First-principles data

| Compound | Functional | Remark | Result |
|---|---|---|---|
| Ni interstitial within a freestanding 2H-WSe2 monolayer | rev-vdW-DF2 | the same atoms are lower as another defect; not checked against measurements | formation energy when neutral (from fcc Ni) 2.29 eV |
| Se substituting for S in free-standing monolayer 1T-SnS2 | rev-vdW-DF2 | not checked against measurements | formation energy when neutral (from solid Se and α-S) 0.18 eV |
| 2V_S (adjacent, same sublayer) in free-standing monolayer 1T-PtS2 | r2SCAN+rVV10 | not checked against measurements | formation energy when neutral (from α-S) 4.07 eV; formation energy when neutral (Pt-rich) 2.97 eV; formation energy when neutral (S-rich) 4.07 eV |
| Ir_Mo defect in a free-standing 2H-MoS2 monolayer | hybrid DFT (HSE06) | a hybrid suits the metal reservoir poorly; a lower bound, as the guest's own compounds aren't counted; not checked against measurements | formation energy when neutral (Mo-rich, with Ir from fcc Ir) 4.28 eV; formation energy when neutral (S-rich, with Ir from fcc Ir) 1.36 eV |
| H substituting for Se in free-standing monolayer 1T-HfSe2 | r2SCAN+rVV10 | depends on the cell's size; a lower bound, as the guest's own compounds aren't counted; not checked against measurements | formation energy when neutral (Hf-rich, with H from H2 gas) 0.26 eV; formation energy when neutral (Se-rich, with H from H2 gas) 2.46 eV |
| Au_Se defect in a free-standing 2H-MoSe2 monolayer | rev-vdW-DF2 | a lower bound, as the guest's own compounds aren't counted; not checked against measurements | formation energy when neutral (Mo-rich, with Au from fcc Au) 2.04 eV; formation energy when neutral (Se-rich, with Au from fcc Au) 2.96 eV |
| O_B–H_ad complex in free-standing monolayer h-BN | r2SCAN+rVV10 | the same atoms are lower as another defect; depends on the cell's size; a lower bound, as the guest's own compounds aren't counted; not checked against measurements | formation energy when neutral (B-rich, with O from O2 gas and H from H2 gas) 5.31 eV; formation energy when neutral (N-rich, with O from O2 gas and H from H2 gas) 2.62 eV |
| Si substituting for S in free-standing monolayer 1T-HfS2 | rev-vdW-DF2 | not checked against measurements | formation energy when neutral (from diamond-structure Si and α-S) 4.91 eV |
| Ni_W defect in a free-standing 2H-WS2 monolayer | rev-vdW-DF2 | a lower bound, as the guest's own compounds aren't counted; not checked against measurements | formation energy when neutral (W-rich, with Ni from fcc Ni) 4.35 eV; formation energy when neutral (S-rich, with Ni from fcc Ni) 1.86 eV |
| interstitial S inside the layer of free-standing Janus 2H-MoSSe monolayer | rev-vdW-DF2 | the same atoms are lower as another defect; not checked against measurements | formation energy when neutral (from α-S) 4.67 eV |
| Ni on Pd's site in free-standing monolayer PdSe2 (pentagonal) | rev-vdW-DF2 | not checked against measurements | formation energy when neutral (from fcc Ni and fcc Pd) 0.24 eV |
| Ge on S's site in free-standing monolayer GeS (puckered) | r2SCAN+rVV10 | the same atoms are lower as another defect; not checked against measurements | formation energy when neutral (from diamond-structure Ge and α-S) 2.50 eV; formation energy when neutral (Ge-rich) 2.18 eV; formation energy when neutral (S-rich) 2.82 eV |